Simulation summary

We ran r²SCAN+rVV10 on a-Te0.62Sb0.3P0.08 (remark: a learned potential made the glass) and found that its harmonic specific heat at 500 K is 0.209 J g⁻¹ K⁻¹ and its harmonic specific heat at 600 K is 0.210 J g⁻¹ K⁻¹.
When a-Si0.63Y0.37O1.81 is calculated with r²SCAN+rVV10 (remark: a learned potential made the glass), the harmonic specific heat at 500 K is 0.727 J g⁻¹ K⁻¹ and the harmonic specific heat at 600 K is 0.765 J g⁻¹ K⁻¹.
We ran r²SCAN+rVV10 on amorphous Si83B17 oxynitride with 26% N (remark: a learned potential made the glass) and found that its harmonic specific heat at 500 K is 0.998 J g⁻¹ K⁻¹ and its harmonic specific heat at 600 K is 1.07 J g⁻¹ K⁻¹.
When amorphous Ge18Te44Se38 is calculated with r²SCAN+rVV10 (remark: a learned potential made the glass), the harmonic specific heat at 100 K is 0.189 J g⁻¹ K⁻¹, the harmonic specific heat at 150 K is 0.217 J g⁻¹ K⁻¹, the harmonic specific heat at 200 K is 0.230 J g⁻¹ K⁻¹, the harmonic specific heat at 250 K is 0.237 J g⁻¹ K⁻¹, the harmonic specific heat at 300 K is 0.241 J g⁻¹ K⁻¹ and the harmonic specific heat at 400 K is 0.245 J g⁻¹ K⁻¹.
When amorphous silicon boron oxynitride (B/(Si+B) = 0.1, N/(N+O) = 0.05) is calculated with r²SCAN+rVV10 (remark: a learned potential made the glass), the harmonic specific heat at 500 K is 0.986 J g⁻¹ K⁻¹ and the harmonic specific heat at 600 K is 1.06 J g⁻¹ K⁻¹.
When a-Ti0.38Zr0.33Nb0.29O2.15 is calculated with r²SCAN+rVV10 (remark: a learned potential made the glass), the harmonic specific heat at 100 K is 0.199 J g⁻¹ K⁻¹, the harmonic specific heat at 150 K is 0.316 J g⁻¹ K⁻¹, the harmonic specific heat at 200 K is 0.408 J g⁻¹ K⁻¹, the harmonic specific heat at 250 K is 0.477 J g⁻¹ K⁻¹, the harmonic specific heat at 300 K is 0.528 J g⁻¹ K⁻¹ and the harmonic specific heat at 400 K is 0.594 J g⁻¹ K⁻¹.
When a-Zn0.71Ga0.15In0.14Ox is calculated with r²SCAN+rVV10 (remark: a learned potential made the glass), the harmonic specific heat at 500 K is 0.534 J g⁻¹ K⁻¹ and the harmonic specific heat at 600 K is 0.549 J g⁻¹ K⁻¹.
When amorphous silicon aluminum oxynitride (Al/(Si+Al) = 0.47, N/(N+O) = 0.25) is calculated with r²SCAN+rVV10 (remark: a learned potential made the glass), the harmonic specific heat at 100 K is 0.222 J g⁻¹ K⁻¹, the harmonic specific heat at 150 K is 0.383 J g⁻¹ K⁻¹, the harmonic specific heat at 200 K is 0.526 J g⁻¹ K⁻¹, the harmonic specific heat at 250 K is 0.646 J g⁻¹ K⁻¹, the harmonic specific heat at 300 K is 0.745 J g⁻¹ K⁻¹ and the harmonic specific heat at 400 K is 0.891 J g⁻¹ K⁻¹.
When a-Sn0.6In0.2W0.2O2.1 is calculated with r²SCAN+rVV10 (remark: a learned potential made the glass), the harmonic specific heat at 500 K is 0.416 J g⁻¹ K⁻¹ and the harmonic specific heat at 600 K is 0.431 J g⁻¹ K⁻¹.
We ran r²SCAN+rVV10 on a-Si0.45Al0.42Hf0.13O1.79 (remark: a learned potential made the glass) and found that its harmonic specific heat at 500 K is 0.747 J g⁻¹ K⁻¹ and its harmonic specific heat at 600 K is 0.790 J g⁻¹ K⁻¹.
We ran r²SCAN+rVV10 on amorphous Zr68Hf16Y16 oxide (remark: a learned potential made the glass) and found that its harmonic specific heat at 500 K is 0.482 J g⁻¹ K⁻¹ and its harmonic specific heat at 600 K is 0.498 J g⁻¹ K⁻¹.
When a-Te0.89As0.11 is calculated with r²SCAN+rVV10 (remark: a learned potential made the glass), the harmonic specific heat at 100 K is 0.173 J g⁻¹ K⁻¹, the harmonic specific heat at 150 K is 0.189 J g⁻¹ K⁻¹, the harmonic specific heat at 200 K is 0.196 J g⁻¹ K⁻¹, the harmonic specific heat at 250 K is 0.199 J g⁻¹ K⁻¹, the harmonic specific heat at 300 K is 0.200 J g⁻¹ K⁻¹ and the harmonic specific heat at 400 K is 0.202 J g⁻¹ K⁻¹.
When Hf-Fe amorphous alloy (25 at.% Fe, balance Hf) is calculated with r²SCAN (remark: a learned potential made the glass), the harmonic specific heat at 500 K is 0.167 J g⁻¹ K⁻¹ and the harmonic specific heat at 600 K is 0.167 J g⁻¹ K⁻¹.
When a-W0.4Pb0.36Te0.24O2.04 is calculated with r²SCAN+rVV10 (remark: a learned potential made the glass), the harmonic specific heat at 100 K is 0.150 J g⁻¹ K⁻¹, the harmonic specific heat at 150 K is 0.198 J g⁻¹ K⁻¹, the harmonic specific heat at 200 K is 0.232 J g⁻¹ K⁻¹, the harmonic specific heat at 250 K is 0.258 J g⁻¹ K⁻¹, the harmonic specific heat at 300 K is 0.277 J g⁻¹ K⁻¹ and the harmonic specific heat at 400 K is 0.304 J g⁻¹ K⁻¹.
We ran r²SCAN+rVV10 on a-Hf0.69Sr0.31O1.69 (remark: a learned potential made the glass) and found that its harmonic specific heat at 500 K is 0.343 J g⁻¹ K⁻¹ and its harmonic specific heat at 600 K is 0.353 J g⁻¹ K⁻¹.
We ran r²SCAN+rVV10 on a-Se0.36Sb0.33Te0.31 (remark: a learned potential made the glass) and found that its harmonic specific heat at 100 K is 0.186 J g⁻¹ K⁻¹, its harmonic specific heat at 150 K is 0.208 J g⁻¹ K⁻¹, its harmonic specific heat at 200 K is 0.217 J g⁻¹ K⁻¹, its harmonic specific heat at 250 K is 0.222 J g⁻¹ K⁻¹, its harmonic specific heat at 300 K is 0.224 J g⁻¹ K⁻¹ and its harmonic specific heat at 400 K is 0.227 J g⁻¹ K⁻¹.